Simulation summary

A nearest-neighbor Cl_O–Zr_Al pair in corundum (alumina) (charge +1, spin 1/2, about C1 symmetry, nucleus: O with 3 Al at 1.85 to 2.04 Å and 1 Zr at 2.20 Å, 2.2 Å from the atom with the most spin) was studied in r2SCAN on HSE06 geometries, where its quadrupole coupling eQVzz/h of ¹⁷O equals 2.26 MHz and its net spin on the atom (in its Voronoi cell) equals 0.038 electrons.